Calculated properties

DFT (r2SCAN) run on antiperovskite Y3SnC finished: density of states within about 0.4 eV of the Fermi level = 0.408 states/eV per atom
BEEF-vdW run on Ca4 S6 Sc1 Y1 (space group No. 12) finished: density of states within about 0.4 eV of the Fermi level = 0.380 states/eV per atom
r²SCAN+D3(BJ)+SOC run on Si1 Ti1 (space group No. 63) finished: density of states within about 0.4 eV of the Fermi level = 0.423 states/eV per atom
MVS run on ordered ReS1.25Se0.75 (space group No. 8) (remark: doubtful: the cells may differ in a second way, such as a distortion that only some of them made, so their differences needn't come from the stated change) finished: density of states within about 0.4 eV of the Fermi level = 0.252 states/eV per atom
DFT (PBEsol) run on Ga (space group R-3m), at 1 GPa finished: density of states within about 0.4 eV of the Fermi level = 0.268 states/eV per atom
r²SCAN-L run on WTiMo2Te8 (space group Pmm2) finished: density of states within about 0.4 eV of the Fermi level = 0.475 states/eV per atom
DFT (PBEsol) run on In1 Sc2 Zn1 (space group No. 123) finished: density of states within about 0.4 eV of the Fermi level = 0.689 states/eV per atom
DFT (LDA) run on In1 N2 Ti3 (space group No. 194) finished: density of states within about 0.4 eV of the Fermi level = 0.528 states/eV per atom